[ωB97M-V/C-PCM//B3LYP-D4] aqueous reaction Si(CH3)2(OCH3)(CH2OC(O)(C(CH3)(=CH2))) + H2O → Si(OH)(CH3)2(CH2OC(O)(C(CH3)(=CH2))) + CH3OH, undissociated species, c = 1 mol/L, pure H2O as implicit solvent only (remark: checked against only a few measurements): change in Gibbs energy on reaction at 25 °C = -12.8 kJ/mol
[binary-encounter-Bethe (BEB) theory on Hartree-Fock orbitals with an ωB97M-V threshold] gaseous RuBr2(CO)2, name: dibromodicarbonylruthenium (remark: not checked against measurements; Hartree-Fock's electronic state may differ from DFT's): σ_ion (total, electron impact, 70 eV) = 17.1 Å², σ_ion (total, electron impact, 100 eV) = 16.7 Å², σ_ion (total, electron impact, 200 eV) = 13.4 Å², σ_ion (total, electron impact, 500 eV) = 7.98 Å², σ_ion (total, electron impact, 1000 eV) = 4.88 Å²
[r2SCAN] Os (osmium) (P6_3/mmc), freestanding 1.9 nm (10-10) film, atomic layers: 16, termination: Os (both surfaces), as-cut outer layer spacing: 0.79 Å (remark: this method missed its lab check on elements' work functions; magnetic here, unlike the bulk, perhaps spuriously): workfunction ϕ = 5.12 eV
[HSE06-D3//r2SCAN+rVV10] BH3 adsorbed on OH-terminated amorphous Al2O3 (7.2 OH nm⁻²), non-dissociative adsorption, θ = 0.90 nm⁻² (remark: not checked against measurements; one small patch, and a learned potential made the glass; the surface is metastable, as it has a lower form; a bond of the surface opens): energy of adsorption from half an isolated B2H6 molecule = -0.66 eV